Calculated properties

When Mg2CdZnO4 (R-3m) (at 10 GPa) is calculated with r2SCAN, the Tr(κL)/3 at 300 K is 12.47 W m-1 K-1, the phonon thermal conductivity perpendicular to the c-axis at 300 K is 14.37 W m-1 K-1, the κL,c(300 K) is 8.670 W m-1 K-1 and the Tr(κL)/3 at 300 K with zero isotopic mass variance is 12.98 W m-1 K-1.

When InY5 (P4/mmm) is calculated with r2SCAN, the atomic volume is 31.2 Å3/atom.

We ran PBEsol on Au3Ru (Cmmm) (at the lattice parameters of RuRh3) and found that its N(E) within ~0.2 eV of EF is 0.795 states/eV per atom, its Fermi-surface average of vF is 3.926 10⁵ m/s, its direction-averaged Drude plasma frequency is 6.269 eV and its directionally averaged resistivity–mean free path product is 7.032 10⁻¹⁶ Ω m².

We ran optB88-vdW on Sc2Co3Ga (R-3m) (+1% uniaxial strain along [1-100]) and found that its calculated bandgap energy is 0.00 eV.

We ran rev-vdW-DF2 on NbPd2 (Immm) (remark: without LO-TO splitting) and found that its highest optical phonon frequency at Γ is 195 1/cm.

When LiSbO2 (C2/c) is calculated with r2SCAN+D4, the lowest Γ-point phonon frequency excluding acoustic modes (imaginary reported as negative) is 115.3 1/cm, the mean clamped-ion dielectric constant is 3.881 and the orientationally averaged refractive index in the long-wavelength limit is 1.970.

When In4AgCu (P4/mmm) is calculated with HSEsol, the atomic volume is 21.7 Å3/atom.

When MoNb3C2N2 (Pmm2) is calculated with PBEsol, the bulk elastic modulus is 300 GPa.

We ran PET-OMAD-S (machine-learned potential) on GaMoNbSc (Cmm2) and found that its atomic volume is 17.1 Å3/atom.

When InAgPdNi (Pmmm) is calculated with r2SCAN, the N(E) within ~0.2 eV of EF is 0.265 states/eV per atom.

When GaCuPdBa (R3m) (-1.5% equibiaxial strain in (0001)) is calculated with AM05 (remark: doubtful), the strain energy per atom is 5.534 meV per atom.

We ran PBEsol on HgCdMgS3 (P-4m2) and found that its calculated min. direct gap is 0.950 eV.